First-principles data

[GGA-PBEsol] VWO5 in Pmc21: formation energy per atom = -2.18 eV atom⁻¹